DFT results

SevenNet-0 (machine-learned potential) gives BaPbTi2O6 (Amm2) a mean atomic volume of 13 Å³ per atom. MACE-MPA-0+D3(BJ) (machine-learned potential) predicts that Sr2HfTiO6 (P4/mmm) has a mean atomic volume of 13 Å³ per atom. DFT-PBE gives Tb2Fe3Ge2Si3 (Ibam) a mean atomic volume of 15 Å³ per atom. DFT-PBEsol gives CoCu3 (R-3m) an electronic density of states near the Fermi level (within about 0.2 eV) of 0.663 states/eV per atom, an average Fermi velocity of 4.226 10⁵ m/s, a spin polarization near the Fermi level of -50.65 % and a highest spin moment of any atom of 1.579 μB.